DFT results

Compound & Space group & System & Functional & Remark & Result & measured \\
\hline
HfSi3C4 & P-4m2 & - & GFN1-xTB (tight binding) & without LO-TO splitting & highest optical phonon frequency at Γ 723 1/cm & - \\
rhombohedral InGaO$_{3}$ & R32 & - & HSE06@PBE & - & calculated VBM–CBM gap 3.20 eV & InGaO3 (β-Ga2O3 type, C2/m): band gap = 3.3 eV (approximate) \\
Li6NbAsO8 & P2 & +1% uniaxial strain along [010] & GGA-PBEsol & - & ΔE vs. the undeformed cell 0.343 meV/atom; uniaxial stress σ (positive in tension) 1.317 GPa & - \\
V3Hf2Ta3C8 & Pm & +2% biaxial strain in the (100) plane & GGA-PBE & - & lattice parameter along the a axis 6.231 Å; unit-cell edge length b 4.516 Å; cell parameter along the c axis 7.133 Å; mass density 10.68 g/cc; nearest-neighbor distance averaged over all atoms 2.150 Å; shortest C–neighbor distance in the first coordination shell 2.051 Å & - \\
t-ZrO$_{2}$ & - & uniaxial strain ∥ [110]: +2% & GGA-PBEsol & - & ε$_{s}$ 65.4 & unstrained ZrO2 (tetragonal, P42/nmc): static permittivity = 26 (ceramic, 298 K, at 100 kHz) \\
orthorhombic K$_{4}$PbI$_{6}$ & Pbam & uniaxial strain ∥ [001]: +3% & SevenNet-l3i5 (machine-learned potential) & - & ΔE vs. the undeformed cell 2.136 meV/atom; uniaxial stress σ (positive in tension) 0.503 GPa & - \\
Al2Cu & Immm & - & r²SCAN & - & density of electronic states g(E) within roughly 0.2 eV on either side of the Fermi level 0.329 states/eV per atom; average band velocity magnitude at E$_{F}$ 11.21 10⁵ m/s & - \\
ZrVMnOs & F-43m & - & r²SCAN & - & average band velocity magnitude at E$_{F}$ 3.988 10⁵ m/s & - \\